Computed values

crystal & space group & case & functional & remark & result \\
\hline
FeCo$_{2}$Ni$_{3}$ & C2/m & under an applied pressure of 10 GPa & GGA-PBEsol & - & electronic DOS g(E$_{F}$) 1.049 states/eV per atom; spin polarization near the Fermi level -69.38 %; largest on-site spin moment 2.570 μB \\
WC-type VN & - & - & LDA & - & electronic DOS g(E$_{F}$) 0.142 states/eV per atom \\
Ru$_{3}$PtRh$_{2}$ & P3m1 & (0001) biaxial strain, ε = -3% & GGA-PBEsol & - & electronic DOS g(E$_{F}$) 1.133 states/eV per atom \\
NiCd & P-6m2 & - & GGA-PBE & - & electronic DOS g(E$_{F}$) 0.751 states/eV per atom \\
Ge$_{3}$Sn$_{3}$Si$_{2}$ & Cm & under an applied pressure of 4.5 GPa & GGA-PBE & - & electronic DOS g(E$_{F}$) 0.029 states/eV per atom \\
RuSi2 & Fm-3m & on the lattice of CoSi2 & GGA-PBEsol & - & electronic DOS g(E$_{F}$) 0.670 states/eV per atom; single-crystal elastic constant C11 343.6 GPa; single-crystal elastic constant C12 382.2 GPa; single-crystal elastic constant C44 -37.48 GPa \\
VSi & Fm$\bar{3}$m & - & LDA & - & electronic DOS g(E$_{F}$) 0.960 states/eV per atom; average Fermi velocity 3.666 10⁵ m/s \\
CrReO$_{6}$ & P4/mmm & - & r²SCAN & - & electronic DOS g(E$_{F}$) 0.289 states/eV per atom \\
ZrNbN$_{2}$ & P3m1 & - & LDA & - & electronic DOS g(E$_{F}$) 0.809 states/eV per atom; average Fermi velocity 2.703 10⁵ m/s \\
TiSnSe$_{4}$ & P2/m & - & LDA & - & electronic DOS g(E$_{F}$) 0.293 states/eV per atom \\
ZnCdO2 & P4/mmm & - & GGA-PBEsol & - & electronic DOS g(E$_{F}$) 0.058 states/eV per atom \\
InBP$_{2}$ & R3m & under an applied pressure of 4.5 GPa & AM05 & - & electronic DOS g(E$_{F}$) 0.153 states/eV per atom; average Fermi velocity 4.615 10⁵ m/s \\
Ga$_{2}$SbBi & R3m & - & GGA-PBEsol & - & electronic DOS g(E$_{F}$) 0.037 states/eV per atom \\
A15 Mo3Ge & Pm-3n & on the lattice of Mo3Pt & GGA-PBEsol & - & electronic DOS g(E$_{F}$) 0.430 states/eV per atom \\
MgCoNi$_{2}$C & P4/mmm & - & GGA-PBE & - & electronic DOS g(E$_{F}$) 0.667 states/eV per atom \\
Sn$_{2}$GeC & P3m1 & - & PBE+SOC & doubtful & electronic DOS g(E$_{F}$) 0.177 states/eV per atom; average Fermi velocity 4.114 10⁵ m/s \\
Cs$_{2}$HgInF$_{6}$ & Fm$\bar{3}$m & under an applied pressure of 3 GPa & GGA-PBE & - & electronic DOS g(E$_{F}$) 0.234 states/eV per atom \\
NiSi & P6$_{3}$/mmc & - & r²SCAN & - & electronic DOS g(E$_{F}$) 0.419 states/eV per atom; average Fermi velocity 7.537 10⁵ m/s; energy per atom referenced to the Pnma structure 508.8 meV/atom \\
Pb$_{2}$Ga$_{2}$Te$_{5}$ & P$\bar{3}$m1 & - & LDA & doubtful & electronic DOS g(E$_{F}$) 0.454 states/eV per atom \\
Heusler MgNi2In & Fm-3m & - & r²SCAN & - & electronic DOS g(E$_{F}$) 0.567 states/eV per atom; average Fermi velocity 6.117 10⁵ m/s \\
CuZn$_{7}$C$_{2}$ & P4/mmm & lattice parameters set to CuMn$_{7}$C$_{2}$ values & LDA & doubtful & electronic DOS g(E$_{F}$) 0.318 states/eV per atom \\
Mn$_{3}$Co$_{3}$AsP$_{2}$ & P$\bar{6}$2m & - & r²SCAN & - & electronic DOS g(E$_{F}$) 0.384 states/eV per atom; spin polarization near the Fermi level -38.92 %; largest on-site spin moment 3.334 μB \\
fluorite-type GeO$_{2}$ & - & - & r²SCAN & - & electronic DOS g(E$_{F}$) 0.010 states/eV per atom \\
La$_{2}$LuFeO$_{6}$ & P4/mmm & under an applied pressure of 5 GPa & r²SCAN & - & electronic DOS g(E$_{F}$) 0.055 states/eV per atom; spin polarization near the Fermi level 85.73 %; largest on-site spin moment 2.462 μB \\
rock-salt TiN & Fm-3m & - & GGA-PBEsol & - & electronic DOS g(E$_{F}$) 0.411 states/eV per atom; average Fermi velocity 7.297 10⁵ m/s \\
Ti$_{3}$Mo$_{3}$SiGe$_{2}$ & P$\bar{6}$2m & - & r²SCAN & - & electronic DOS g(E$_{F}$) 0.779 states/eV per atom \\
TiV$_{3}$O$_{6}$ & R3 & (0001) in-plane biaxial strain of +1%, no out-of-plane cell relaxation & r²SCAN & - & electronic DOS g(E$_{F}$) 0.644 states/eV per atom; spin polarization near the Fermi level -2.51 %; largest on-site spin moment 1.584 μB \\
PtCo$_{3}$GeSi$_{3}$ & Pm & (001) biaxial strain, ε = +2.4% & r²SCAN & - & electronic DOS g(E$_{F}$) 0.338 states/eV per atom; strain-induced change in total energy 14.53 meV/atom; average in-plane stress (tensile positive) 7.359 GPa \\
SrAu$_{5}$ & P6/mmm & - & GGA-PBE & - & electronic DOS g(E$_{F}$) 0.338 states/eV per atom \\
BiInSb$_{2}$Te$_{6}$ & R3m & under an applied pressure of 2 GPa & r²SCAN & - & electronic DOS g(E$_{F}$) 0.021 states/eV per atom \\
TaMoC$_{2}$ & R$\bar{3}$m & (10$\bar{1}$0) biaxial strain, ε = +1.2% & r²SCAN & - & electronic DOS g(E$_{F}$) 0.423 states/eV per atom; average Fermi velocity 6.334 10⁵ m/s \\
VNiCu & Imm2 & +3% uniaxial strain along [001] & GGA-PBEsol & - & electronic DOS g(E$_{F}$) 0.696 states/eV per atom; average Fermi velocity 3.344 10⁵ m/s; strain-induced change in total energy 7.407 meV/atom; axial stress under uniaxial loading (tensile positive) 6.640 GPa \\